Simulation summary

[r2SCAN] Zn2InGa3 [C2/m]: nearest neighbours (Zn–Zn) = 2.47 Å, nearest neighbours (Zn–Ga) = 2.56 Å, nearest neighbours (In–Ga) = 2.72 Å
[r2SCAN] cubic Sr4CaRu3O12 [Im-3m]: nearest neighbours (Ru–O) = 1.87 Å, nearest neighbours (Ca–O) = 2.15 Å, nearest neighbours (Sr–O) = 2.84 Å
[r²SCAN+U+rVV10] rhombohedral K3Na3MnCl8 [R-3m]: nearest neighbours (Mn–Cl) = 2.58 Å, nearest neighbours (Na–Cl) = 2.80 Å, nearest neighbours (K–Cl) = 3.06 Å
[r2SCAN] ScAm6O12 [R-3]: nearest neighbours (Sc–O) = 2.13 Å, nearest neighbours (Am–O) = 2.24 Å
[r²SCAN+rVV10] CaSn(H2PO2)6 [R-3]: nearest neighbours (H–P) = 1.40 Å, nearest neighbours (P–O) = 1.49 Å, nearest neighbours (Sn–O) = 2.05 Å, nearest neighbours (Ca–O) = 2.33 Å
[r²SCAN+rVV10] monoclinic Rb3Dy2TmS6 [C2/m]: nearest neighbours (Tm–S) = 2.72 Å, nearest neighbours (Dy–S) = 2.75 Å, nearest neighbours (Rb–S) = 3.28 Å
[r2SCAN] monoclinic HfTi2NiPd3As4 [Pm]: nearest neighbours (Ni–As) = 2.34 Å, nearest neighbours (Pd–As) = 2.46 Å, nearest neighbours (Ti–As) = 2.49 Å, nearest neighbours (Hf–As) = 2.70 Å
[r2SCAN] Co2NiRh [I-4m2]: nearest neighbours (Co–Co) = 2.54 Å, nearest neighbours (Co–Ni) = 2.54 Å, nearest neighbours (Co–Rh) = 2.54 Å
[r2SCAN] tetragonal Sr2Zn4GeSi3 [P-4m2]: nearest neighbours (Zn–Si) = 2.44 Å, nearest neighbours (Zn–Ge) = 2.57 Å, nearest neighbours (Sr–Si) = 3.27 Å
[r2SCAN] Mo3MnAl2C2 [P3m1]: nearest neighbours (Mn–C) = 2.00 Å, nearest neighbours (Mo–C) = 2.11 Å, nearest neighbours (Mn–Al) = 2.70 Å, nearest neighbours (Mo–Al) = 2.74 Å
[r2SCAN] NbPt2 [I4/mmm]: nearest neighbours (Pt–Pt) = 2.74 Å, nearest neighbours (Nb–Pt) = 2.77 Å
[r²SCAN+U] CdCoTeO6 [P-31c]: nearest neighbours (Co–O) = 1.88 Å, nearest neighbours (Te–O) = 1.93 Å, nearest neighbours (Cd–O) = 2.30 Å